transition-state theory on ωB97M-V//r²SCAN+rVV10 run on α-cristobalite SiO₂(101), θ(F) = 4.9 nm⁻², ligand transfer F* + GaCl3 → Cl* + GaFCl2, which hands Cl to a top Si atom (originally bonded to 3 O and 1 F), 1.63 nm² cell (remark: r2SCAN+rVV10 missed its lab check on barriers; a higher saddle may lie on the way; the products lie above the transition state) finished: log10 of the rate of crossing the barrier in s⁻¹ (from the gas at 1 Torr, per free site, 150 °C) = -8.7, log10 of the rate of crossing the barrier in s⁻¹ (from the gas at 1 Torr, per free site, 250 °C) = -6.9, log10 of the rate of crossing the barrier in s⁻¹ (from the gas at 1 Torr, per free site, 350 °C) = -5.6, log10 of the rate constant of crossing the barrier in s⁻¹ (from the adsorbed state, 150 °C) = -2.9, log10 of the rate constant of crossing the barrier in s⁻¹ (from the adsorbed state, 250 °C) = -0.1, log10 of the rate constant of crossing the barrier in s⁻¹ (from the adsorbed state, 350 °C) = 1.9
transition-state theory on RPBE//r²SCAN+rVV10 run on otherwise Cl-covered Ge(001)-2×1, reaction NH3(g) → NH2* + H* (dissociative adsorption) at the two atoms of one dimer (bare Ge and bare Ge), 2.56 nm² cell (remark: r2SCAN+rVV10 missed its lab check on barriers) finished: log10 of the rate of crossing the barrier in s⁻¹ (from the gas at 1 Torr, per free site, 500 °C) = -1.2, log10 of the rate constant of crossing the barrier in s⁻¹ (from the adsorbed state, 300 °C) = -1.8, log10 of the rate constant of crossing the barrier in s⁻¹ (from the adsorbed state, 400 °C) = 0.3, log10 of the rate constant of crossing the barrier in s⁻¹ (from the adsorbed state, 500 °C) = 1.9
transition-state theory on ωB97M-V//r²SCAN+rVV10 run on a-HfO₂ with 6.7 F/nm², ligand transfer F* + GeCl4 → Cl* + GeFCl3, which hands Cl to a top Hf atom (originally bonded to 5 F and 1 O), 1.19 nm² cell (remark: r2SCAN+rVV10 missed its lab check on barriers; one patch of a glass that a learned potential made; the barrier may be largely the molecule's release from another site; the products lie above the transition state; the surface is metastable, as it has a lower form) finished: log10 of the rate of crossing the barrier in s⁻¹ (from the gas at 1 Torr, per free site, 150 °C) = -2.5, log10 of the rate of crossing the barrier in s⁻¹ (from the gas at 1 Torr, per free site, 250 °C) = -2.0, log10 of the rate of crossing the barrier in s⁻¹ (from the gas at 1 Torr, per free site, 350 °C) = -1.6, log10 of the rate constant of crossing the barrier in s⁻¹ (from the adsorbed state, 150 °C) = 0.5, log10 of the rate constant of crossing the barrier in s⁻¹ (from the adsorbed state, 250 °C) = 2.6, log10 of the rate constant of crossing the barrier in s⁻¹ (from the adsorbed state, 350 °C) = 4.1
transition-state theory on RPBE//r²SCAN+rVV10 run on SnF₄ (001) surface, ligand transfer F* + SiCl3(CH3) → Cl* + SiFCl2(CH3), which hands Cl to a top Sn atom (originally bonded to 6 F), 1.65 nm² cell (remark: r2SCAN+rVV10 missed its lab check on barriers) finished: log10 of the rate of crossing the barrier in s⁻¹ (from the gas at 1 Torr, per free site, 150 °C) = -19.5, log10 of the rate of crossing the barrier in s⁻¹ (from the gas at 1 Torr, per free site, 250 °C) = -15.8, log10 of the rate of crossing the barrier in s⁻¹ (from the gas at 1 Torr, per free site, 350 °C) = -13.2
transition-state theory on rev-vdW-DF2//r²SCAN+rVV10 run on fluorinated β-Ga2O3(010), with 11.6 F per nm², ligand transfer F* + SiH2Cl2 → Cl* + SiH2FCl, which hands Cl to a top Ga atom (originally bonded to 3 F and 2 O), 1.37 nm² cell (remark: r2SCAN+rVV10 missed its lab check on barriers; a lower path may exist; the surface is metastable, as it has a lower form) finished: log10 of the rate of crossing the barrier in s⁻¹ (from the gas at 1 Torr, per free site, 250 °C) = 4.2, log10 of the rate of crossing the barrier in s⁻¹ (from the gas at 1 Torr, per free site, 350 °C) = 3.5, log10 of the rate constant of crossing the barrier in s⁻¹ (from the adsorbed state, 150 °C) = 11.9, log10 of the rate constant of crossing the barrier in s⁻¹ (from the adsorbed state, 250 °C) = 12.1, log10 of the rate constant of crossing the barrier in s⁻¹ (from the adsorbed state, 350 °C) = 12.2
transition-state theory on r²SCAN+rVV10 run on Si(111), with one H on each top Si atom, etch step (*Si)SiBr3 + Br(g) → *Si• + SiBr4(g) (Br• breaking the last Si-Si back bond; once the site has reacted with 2 HBr), 1.15 nm² cell (remark: this method missed its lab check on barriers; semilocal DFT tends to lower or remove radicals' barriers; the path was followed in a higher electronic state; without the halogen atom's spin-orbit coupling) finished: log10 of the rate of crossing the barrier in s⁻¹ (from the gas at 1 Torr, per free site, 25 °C) = 0.2, log10 of the rate of crossing the barrier in s⁻¹ (from the gas at 1 Torr, per free site, 250 °C) = 1.9, log10 of the rate of crossing the barrier in s⁻¹ (from the gas at 1 Torr, per free site, 600 °C) = 2.9
transition-state theory on RPBE//r²SCAN+rVV10 run on H-covered 4H-SiC(000-1) with one adatom bound to each topmost C, etch step (*Si)3CH + CH3(g) → (*Si)3C• + CH4(g) (CH3• taking H), 0.98 nm² cell (remark: r2SCAN+rVV10 missed its lab check on barriers; on the hexagonally stacked one of this polytype's two terraces; semilocal DFT tends to lower or remove radicals' barriers) finished: log10 of the rate of crossing the barrier in s⁻¹ (from the gas at 1 Torr, per free site, 25 °C) = -2.2, log10 of the rate of crossing the barrier in s⁻¹ (from the gas at 1 Torr, per free site, 250 °C) = 0.5, log10 of the rate of crossing the barrier in s⁻¹ (from the gas at 1 Torr, per free site, 600 °C) = 2.0
transition-state theory on RPBE//r²SCAN+rVV10 run on clean AlSb(110), reaction AsH3(g) → AsH2* + H* (dissociative adsorption; AsH2 goes to the Al atom and H to the Sb atom) at two bonded surface atoms (bare Al and bare Sb), 1.61 nm² cell (remark: r2SCAN+rVV10 missed its lab check on barriers; a higher saddle may lie on the way) finished: log10 of the rate of crossing the barrier in s⁻¹ (from the gas at 1 Torr, per free site, 400 °C) = -2.3, log10 of the rate of crossing the barrier in s⁻¹ (from the gas at 1 Torr, per free site, 550 °C) = -1.4, log10 of the rate of crossing the barrier in s⁻¹ (from the gas at 1 Torr, per free site, 700 °C) = -0.6
transition-state theory on HSE06-D3(BJ)//r²SCAN+rVV10 run on Si0.5Ge0.5(100)-(2×1), with one Cl on each dimer atom, etch step H(g) → H (on the site's own Si), with the surface's Si-Ge parted (the first reaction of H• near the Si-Ge back bond of (*Ge)(*GeCl)(*Si)SiCl), 1.22 nm² cell (remark: this method missed its lab check on barriers; another bond may react more easily; one random arrangement of the alloy; semilocal DFT tends to lower or remove radicals' barriers; the saddle may be that of another motion) finished: log10 of the rate of crossing the barrier in s⁻¹ (from the gas at 1 Torr, per free site, 25 °C) = 5.1, log10 of the rate of crossing the barrier in s⁻¹ (from the gas at 1 Torr, per free site, 250 °C) = 5.2, log10 of the rate of crossing the barrier in s⁻¹ (from the gas at 1 Torr, per free site, 600 °C) = 5.3
transition-state theory on RPBE//r²SCAN+rVV10 run on hydroxylated α-Al₂O₃(0001) surface bearing 15.3 bridging OH per nm², reaction O-ZrCl3* + H2O → O-ZrCl2(OH)* + HCl (co-reactant's ligand exchange; following O-H* + ZrCl4 → O-ZrCl3* + HCl; the grafted Zr is bonded to one O and two OH of the surface), 1.37 nm² cell (remark: r2SCAN+rVV10 missed its lab check on barriers; this method's largest rise lies between other states) finished: log10 of the rate of crossing the barrier in s⁻¹ (from the gas at 1 Torr, per free site, 100 °C) = -0.1, log10 of the rate of crossing the barrier in s⁻¹ (from the gas at 1 Torr, per free site, 200 °C) = 0.6, log10 of the rate of crossing the barrier in s⁻¹ (from the gas at 1 Torr, per free site, 300 °C) = 1.1, log10 of the rate of crossing the barrier in s⁻¹ (from the gas at 1 Torr, per free site, 400 °C) = 1.5, log10 of the rate constant of crossing the barrier in s⁻¹ (from the adsorbed state, 100 °C) = 6.5, log10 of the rate constant of crossing the barrier in s⁻¹ (from the adsorbed state, 200 °C) = 8.0
transition-state theory on r²SCAN+rVV10 run on clean GaAs(111)A-2×2, reaction PH3(g) → PH2* + H* (dissociative adsorption; PH2 goes to the Ga atom and H to the As atom) at two bonded surface atoms (bare Ga and bare As), 1.66 nm² cell (remark: this method missed its lab check on barriers) finished: log10 of the rate of crossing the barrier in s⁻¹ (from the gas at 1 Torr, per free site, 400 °C) = -2.6, log10 of the rate of crossing the barrier in s⁻¹ (from the gas at 1 Torr, per free site, 550 °C) = -1.6, log10 of the rate of crossing the barrier in s⁻¹ (from the gas at 1 Torr, per free site, 700 °C) = -0.9, log10 of the rate constant of crossing the barrier in s⁻¹ (from the adsorbed state, 400 °C) = 3.6, log10 of the rate constant of crossing the barrier in s⁻¹ (from the adsorbed state, 550 °C) = 5.2, log10 of the rate constant of crossing the barrier in s⁻¹ (from the adsorbed state, 700 °C) = 6.3
transition-state theory on r²SCAN+rVV10 run on otherwise H-terminated Ge(001)-(2×1), reaction Si3H8(g) → Si2H5* + SiH3* (dissociative adsorption; Si2H5 goes to the Ge atom and SiH3 to the Sn atom) at neighbouring atoms of two dimers in one row (bare Ge and bare Sn), 2.56 nm² cell (remark: this method missed its lab check on barriers; a lower path may exist) finished: log10 of the rate of crossing the barrier in s⁻¹ (from the gas at 1 Torr, per free site, 300 °C) = 0.6, log10 of the rate of crossing the barrier in s⁻¹ (from the gas at 1 Torr, per free site, 400 °C) = 0.5, log10 of the rate of crossing the barrier in s⁻¹ (from the gas at 1 Torr, per free site, 500 °C) = 0.4, log10 of the rate constant of crossing the barrier in s⁻¹ (from the adsorbed state, 300 °C) = 7.9, log10 of the rate constant of crossing the barrier in s⁻¹ (from the adsorbed state, 400 °C) = 8.4, log10 of the rate constant of crossing the barrier in s⁻¹ (from the adsorbed state, 500 °C) = 8.9
transition-state theory on r²SCAN+rVV10 run on clean InP(110), reaction H2O(g) → OH* + H* (dissociative adsorption; OH goes to the In atom and H to the P atom) at two top atoms that face each other across a trough (bare In and bare P), 1.47 nm² cell (remark: this method missed its lab check on barriers) finished: log10 of the rate of crossing the barrier in s⁻¹ (from the gas at 1 Torr, per free site, 400 °C) = 3.8, log10 of the rate of crossing the barrier in s⁻¹ (from the gas at 1 Torr, per free site, 550 °C) = 3.6, log10 of the rate of crossing the barrier in s⁻¹ (from the gas at 1 Torr, per free site, 700 °C) = 3.5, log10 of the rate constant of crossing the barrier in s⁻¹ (from the adsorbed state, 400 °C) = 7.3, log10 of the rate constant of crossing the barrier in s⁻¹ (from the adsorbed state, 550 °C) = 8.3, log10 of the rate constant of crossing the barrier in s⁻¹ (from the adsorbed state, 700 °C) = 9.1
transition-state theory on rev-vdW-DF2//r²SCAN+rVV10 run on OH-terminated anatase TiO₂(001) with 4.7 terminal OH groups per nm², reaction OH* + NH3 → NH2* + H2O (surface group's replacement), 1.28 nm² cell (remark: not checked against measurements; a barrierless path may exist; the barrier may be largely the molecule's release from another site; the products lie above the transition state) finished: log10 of the rate of crossing the barrier in s⁻¹ (from the gas at 1 Torr, per free site, 100 °C) = -4.9, log10 of the rate of crossing the barrier in s⁻¹ (from the gas at 1 Torr, per free site, 200 °C) = -3.4, log10 of the rate of crossing the barrier in s⁻¹ (from the gas at 1 Torr, per free site, 300 °C) = -2.4, log10 of the rate of crossing the barrier in s⁻¹ (from the gas at 1 Torr, per free site, 400 °C) = -1.6, log10 of the rate constant of crossing the barrier in s⁻¹ (from the adsorbed state, 100 °C) = -2.6, log10 of the rate constant of crossing the barrier in s⁻¹ (from the adsorbed state, 200 °C) = 0.6
transition-state theory on HSE06-D3(BJ)//r²SCAN+rVV10 run on diamond(100)-(2×1), with one H on each dimer atom, etch step (*C)2(*CH)CH + CH3(g) → (*C)2(*CH)C• + CH4(g) (CH3• taking H), 1.01 nm² cell (remark: this method missed its lab check on barriers; semilocal DFT tends to lower or remove radicals' barriers) finished: log10 of the rate of crossing the barrier in s⁻¹ (from the gas at 1 Torr, per free site, 25 °C) = -1.3, log10 of the rate of crossing the barrier in s⁻¹ (from the gas at 1 Torr, per free site, 250 °C) = 0.8, log10 of the rate of crossing the barrier in s⁻¹ (from the gas at 1 Torr, per free site, 600 °C) = 2.2, log10 of the rate constant of crossing the barrier in s⁻¹ (from the adsorbed state, 25 °C) = 4.5
transition-state theory on HSE06-D3(BJ)//r²SCAN+rVV10 run on H-covered InN(000-1) surface, reaction SiH4(g) + H* → SiH3* + H2(g) (exchange with a surface group; the molecule's H atom bonds to the surface group's H atom, and the rest of the molecule stays on the surface) at a surface N atom, H on three top atoms in four, 1.30 nm² cell (remark: not checked against measurements) finished: log10 of the rate of crossing the barrier in s⁻¹ (from the gas at 1 Torr, per free site, 400 °C) = 3.1, log10 of the rate of crossing the barrier in s⁻¹ (from the gas at 1 Torr, per free site, 550 °C) = 3.1, log10 of the rate of crossing the barrier in s⁻¹ (from the gas at 1 Torr, per free site, 700 °C) = 3.2, log10 of the rate constant of crossing the barrier in s⁻¹ (from the adsorbed state, 400 °C) = 7.8, log10 of the rate constant of crossing the barrier in s⁻¹ (from the adsorbed state, 550 °C) = 8.9, log10 of the rate constant of crossing the barrier in s⁻¹ (from the adsorbed state, 700 °C) = 9.6
transition-state theory on RPBE//r²SCAN+rVV10 run on amorphous Si2N2O with 1.7 NH2, 3.4 OH and 3.4 NH per nm², reaction NH2* + H2S → SH* + NH3 (surface group's replacement), 1.18 nm² cell (remark: not checked against measurements; a higher saddle may lie on the way; its edge-sharing tetrahedra may be unusually reactive; one patch of a glass that a learned potential made) finished: log10 of the rate of crossing the barrier in s⁻¹ (from the gas at 1 Torr, per free site, 100 °C) = -10.4, log10 of the rate of crossing the barrier in s⁻¹ (from the gas at 1 Torr, per free site, 200 °C) = -7.9, log10 of the rate of crossing the barrier in s⁻¹ (from the gas at 1 Torr, per free site, 300 °C) = -6.2, log10 of the rate of crossing the barrier in s⁻¹ (from the gas at 1 Torr, per free site, 400 °C) = -5.1
transition-state theory on RPBE//r²SCAN+rVV10 run on fluorinated wz-ZnO(0001), 5.6 bridging F/nm², etch step *ZnF + HF(g) → *ZnF-F + H (on 1 O), where F is shared with Zn and Zn (HF splitting its H-F bond), at a site with one Zn that starts bonded to O at 1.93, O at 1.93, O at 1.94 and F at 2.07 Å, 1.08 nm² cell (remark: not checked against measurements; a barrierless path may exist; the polar slab has an unscreened field) finished: log10 of the rate of crossing the barrier in s⁻¹ (from the gas at 1 Torr, per free site, 250 °C) = -4.9, log10 of the rate of crossing the barrier in s⁻¹ (from the gas at 1 Torr, per free site, 600 °C) = -1.8, log10 of the rate constant of crossing the barrier in s⁻¹ (from the adsorbed state, 25 °C) = -10.2, log10 of the rate constant of crossing the barrier in s⁻¹ (from the adsorbed state, 250 °C) = -0.2, log10 of the rate constant of crossing the barrier in s⁻¹ (from the adsorbed state, 600 °C) = 5.2
transition-state theory on rev-vdW-DF2//r²SCAN+rVV10 run on unpassivated Ni(111) surface, reaction N2H4 → NHNH2* + H* (dissociative adsorption), 0.83 nm² cell (remark: r2SCAN+rVV10 missed its lab check on barriers) finished: log10 of the rate of crossing the barrier in s⁻¹ (from the gas at 1 Torr, per free site, 300 °C) = 4.4, log10 of the rate of crossing the barrier in s⁻¹ (from the gas at 1 Torr, per free site, 400 °C) = 3.9, log10 of the rate constant of crossing the barrier in s⁻¹ (from the adsorbed state, 100 °C) = 2.3, log10 of the rate constant of crossing the barrier in s⁻¹ (from the adsorbed state, 200 °C) = 4.5, log10 of the rate constant of crossing the barrier in s⁻¹ (from the adsorbed state, 300 °C) = 6.0, log10 of the rate constant of crossing the barrier in s⁻¹ (from the adsorbed state, 400 °C) = 7.0
transition-state theory on HSE06-D3(BJ)//r²SCAN+rVV10 with a ωB97M-V cluster correction run on (0001) surface of β-Si₃N₄ covered with NH₂ (6.0 nm⁻²) and NH (6.0 nm⁻²), reaction N-SiH2(NH2)* + NH3 → N-SiH(NH2)2* + H2 (co-reactant's ligand exchange; following N-H* + SiH2(NEt2)2 → N-SiH2(NEt2)* + HNEt2 and then N-SiH2(NEt2)* + NH3 → N-SiH2(NH2)* + HNEt2; the grafted Si is bonded to one NH of the surface), 1.50 nm² cell (remark: r2SCAN+rVV10 missed its lab check on barriers) finished: log10 of the rate of crossing the barrier in s⁻¹ (from the gas at 1 Torr, per free site, 100 °C) = -15.0, log10 of the rate of crossing the barrier in s⁻¹ (from the gas at 1 Torr, per free site, 200 °C) = -11.5, log10 of the rate of crossing the barrier in s⁻¹ (from the gas at 1 Torr, per free site, 300 °C) = -9.3, log10 of the rate of crossing the barrier in s⁻¹ (from the gas at 1 Torr, per free site, 400 °C) = -7.7, log10 of the rate constant of crossing the barrier in s⁻¹ (from the adsorbed state, 100 °C) = -9.7, log10 of the rate constant of crossing the barrier in s⁻¹ (from the adsorbed state, 200 °C) = -5.3
transition-state theory on r²SCAN+rVV10 run on fivefold-coordinated site on ScF₃(100), ligand transfer F* + GeCl4 → Cl* + GeFCl3, which hands Cl to a top Sc atom (originally bonded to 5 F), 1.62 nm² cell (remark: this method missed its lab check on barriers; the products lie above the transition state) finished: log10 of the rate of crossing the barrier in s⁻¹ (from the gas at 1 Torr, per free site, 150 °C) = 2.9, log10 of the rate of crossing the barrier in s⁻¹ (from the gas at 1 Torr, per free site, 250 °C) = 2.4, log10 of the rate of crossing the barrier in s⁻¹ (from the gas at 1 Torr, per free site, 350 °C) = 2.0, log10 of the rate constant of crossing the barrier in s⁻¹ (from the adsorbed state, 150 °C) = 6.3, log10 of the rate constant of crossing the barrier in s⁻¹ (from the adsorbed state, 250 °C) = 7.6, log10 of the rate constant of crossing the barrier in s⁻¹ (from the adsorbed state, 350 °C) = 8.5
transition-state theory on HSE06-D3(BJ)//r²SCAN+rVV10 run on clean AlAs(001)-c(4×4)β, reaction Ga(CH3)3(g) → Ga(CH3)2* + CH3* (dissociative adsorption) at the two atoms of one dimer (bare As and bare As), the dimer is the middle one of its block, 1.28 nm² cell (remark: r2SCAN+rVV10 missed its lab check on barriers; a lower path may exist) finished: log10 of the rate of crossing the barrier in s⁻¹ (from the gas at 1 Torr, per free site, 400 °C) = -5.3, log10 of the rate of crossing the barrier in s⁻¹ (from the gas at 1 Torr, per free site, 550 °C) = -4.2, log10 of the rate of crossing the barrier in s⁻¹ (from the gas at 1 Torr, per free site, 700 °C) = -3.5, log10 of the rate constant of crossing the barrier in s⁻¹ (from the adsorbed state, 400 °C) = 1.9, log10 of the rate constant of crossing the barrier in s⁻¹ (from the adsorbed state, 550 °C) = 3.8, log10 of the rate constant of crossing the barrier in s⁻¹ (from the adsorbed state, 700 °C) = 5.2
transition-state theory on RPBE//r²SCAN+rVV10 run on unpassivated Cu(100) surface, reaction H2O → OH* + H* (dissociative adsorption), 1.01 nm² cell (remark: r2SCAN+rVV10 missed its lab check on barriers) finished: log10 of the rate of crossing the barrier in s⁻¹ (from the gas at 1 Torr, per free site, 100 °C) = -10.8, log10 of the rate of crossing the barrier in s⁻¹ (from the gas at 1 Torr, per free site, 200 °C) = -8.0, log10 of the rate of crossing the barrier in s⁻¹ (from the gas at 1 Torr, per free site, 300 °C) = -6.1, log10 of the rate of crossing the barrier in s⁻¹ (from the gas at 1 Torr, per free site, 400 °C) = -4.8
transition-state theory on RPBE//r²SCAN+rVV10 run on otherwise bare AlN(10-10), reaction GeH4(g) + NH2* → NH(GeH3)* + H2(g) (exchange with a surface group; the molecule's Ge atom gives one of its own H atoms to the leaving group, and takes the surface's) at a surface Al atom, a neighbouring N bears H, 1.23 nm² cell (remark: not checked against measurements; a lower path may exist; the reference surface relaxed to a lower form; the surface rearranged as it relaxed) finished: log10 of the rate of crossing the barrier in s⁻¹ (from the gas at 1 Torr, per free site, 1100 °C) = -4.6, log10 of the rate of crossing the barrier in s⁻¹ (from the gas at 1 Torr, per free site, 1350 °C) = -3.0, log10 of the rate of crossing the barrier in s⁻¹ (from the gas at 1 Torr, per free site, 1600 °C) = -1.8, log10 of the rate constant of crossing the barrier in s⁻¹ (from an intermediate, 1100 °C) = 3.9
transition-state theory on ωB97M-V//r²SCAN+rVV10 run on InF₃ (01-12) surface, ligand transfer F* + HI → I* + HF, which hands I to a top In atom (originally bonded to 6 F), 1.17 nm² cell (remark: r2SCAN+rVV10 missed its lab check on barriers) finished: log10 of the rate of crossing the barrier in s⁻¹ (from the gas at 1 Torr, per free site, 150 °C) = 3.9, log10 of the rate of crossing the barrier in s⁻¹ (from the gas at 1 Torr, per free site, 250 °C) = 3.8, log10 of the rate of crossing the barrier in s⁻¹ (from the gas at 1 Torr, per free site, 350 °C) = 3.7, log10 of the rate constant of crossing the barrier in s⁻¹ (from the adsorbed state, 150 °C) = 9.9, log10 of the rate constant of crossing the barrier in s⁻¹ (from the adsorbed state, 250 °C) = 10.5, log10 of the rate constant of crossing the barrier in s⁻¹ (from the adsorbed state, 350 °C) = 10.8
transition-state theory on rev-vdW-DF2//r²SCAN+rVV10 run on β-ZrF₄(-111) surface, ligand transfer F* + SOCl2 → Cl* + SOFCl, which hands Cl to a top Zr atom (originally bonded to 6 F), 1.80 nm² cell (remark: r2SCAN+rVV10 missed its lab check on barriers; the barrier may be largely the molecule's release from another site) finished: log10 of the rate of crossing the barrier in s⁻¹ (from the gas at 1 Torr, per free site, 150 °C) = -10.5, log10 of the rate of crossing the barrier in s⁻¹ (from the gas at 1 Torr, per free site, 250 °C) = -8.5, log10 of the rate of crossing the barrier in s⁻¹ (from the gas at 1 Torr, per free site, 350 °C) = -7.1, log10 of the rate constant of crossing the barrier in s⁻¹ (from the adsorbed state, 150 °C) = -3.5, log10 of the rate constant of crossing the barrier in s⁻¹ (from the adsorbed state, 250 °C) = -0.5, log10 of the rate constant of crossing the barrier in s⁻¹ (from the adsorbed state, 350 °C) = 1.5
transition-state theory on RPBE//r²SCAN+rVV10 run on hydroxylated monoclinic ZrO₂(-111) with 2.3 terminal OH, 2.3 bridging OH and 2.3 H₂O per nm², reaction O-H* + InMe3 → O-InMe2* + CH4 (first ligand exchange), 1.33 nm² cell (remark: r2SCAN+rVV10 missed its lab check on barriers) finished: log10 of the rate of crossing the barrier in s⁻¹ (from the gas at 1 Torr, per free site, 100 °C) = -11.3, log10 of the rate of crossing the barrier in s⁻¹ (from the gas at 1 Torr, per free site, 200 °C) = -9.1, log10 of the rate of crossing the barrier in s⁻¹ (from the gas at 1 Torr, per free site, 300 °C) = -7.6, log10 of the rate of crossing the barrier in s⁻¹ (from the gas at 1 Torr, per free site, 400 °C) = -6.5